DFT results

| compound | symmetry | method | result | experimental value |
|---|---|---|---|---|
| BaMg4Zn4 | No. 137 | r²SCAN | absolute value of the nuclear quadrupole coupling constant of magnesium 2.21 MHz; maximum magnesium nuclear quadrupole resonance (NQR) frequency 0.608 MHz; EFG V_zz (Zn) -4.46 ×10²¹ V/m²; quadrupole asymmetry parameter for zinc 0.02; absolute value of the nuclear quadrupole coupling constant of zinc 13.2 MHz; maximum zinc nuclear quadrupole resonance (NQR) frequency 3.95 MHz | - |
| CaRhAsO6 | No. 163 | HSE | calculated band gap E_g 1.10 eV | - |
| NH4PbCl3 | No. 146 | r2SCAN shifted to the HSE06 gap | optical absorption edge at 1 μm⁻¹ (direct transitions only) 3.76 eV; calculated blueshift of the absorption onset from the bandgap 0.25 eV; optical absorption edge at 10 μm⁻¹ (direct transitions only) 4.08 eV; absorption coefficient at 589 nm from direct transitions 0.00 per μm; photovoltaic efficiency limit of a 0.5 μm film from direct optical transitions 0.3 % | - |
| V3Co4Zn | No. 123 | r²SCAN | magnetization M 0.62 Bohr magnetons per atom | - |
| SrCaCu2O4 | No. 139 | r2SCAN+U | mean atoms-in-molecules (AIM) basin volume for Sr 14.7 Å³; mean atoms-in-molecules (AIM) basin volume for Ca 11.8 Å³; mean atoms-in-molecules (AIM) basin volume for Cu 11.6 Å³; mean atoms-in-molecules (AIM) basin volume for O 12.6 Å³ | - |
| Y2ScCrS6 | No. 14 | r²SCAN | distance to the convex hull 18 meV atom⁻¹; cohesive energy E_c 5.35 eV per atom; density 3.85 g/cm^3 | - |
| L10 AgSbTe2 | - | r2SCAN+rVV10 | wavelength of the reflectance dip 400 nm; dip reflectivity R_dip 31 % | - |
| MnSe | No. 38 | r²SCAN | formation energy per atom -0.83 eV per atom | MnSe (Fm-3m): formation enthalpy = -154.9 kJ/mol, or -0.8027 eV/atom |
| Mn5GeB2 | No. 140 | r²SCAN | atomic volume 10.7 Å³ per atom | - |
| Ta4ZnSiC2 | P-6m2 | r²SCAN | mean atoms-in-molecules (AIM) basin volume for Ta 13.4 Å³; mean atoms-in-molecules (AIM) basin volume for Zn 18.2 Å³; mean atoms-in-molecules (AIM) basin volume for Si 17.6 Å³; mean atoms-in-molecules (AIM) basin volume for C 11.2 Å³ | - |
| Ta4VFe3 | Pmmm | r²SCAN | formation energy per atom -0.03 eV per atom | - |
| C10H16N10OS2 | P-1 | r2SCAN+rVV10 | distance to the convex hull 176 meV atom⁻¹; cohesive energy E_c 4.51 eV per atom; density 1.52 g/cm^3 | - |